{"formula": "Cs4PtO4", "sg": "#12", "xc": "MACE-MPA-0 (machine-learned potential)", "remark": "without LO-TO splitting", "highest phonon wavenumber at q = 0 (without LO–TO splitting) [cm-1]": 615}
{"formula": "Mn6FeGaN2", "sg": "Fm-3m", "case": "neutral Ga-on-Mn antisite, 40-atom cell", "xc": "r2SCAN meta-GGA", "average outward displacement of the defect's nearest neighbors [angstrom]": 0.077, "maximum change in position of a host atom [angstrom]": 0.077}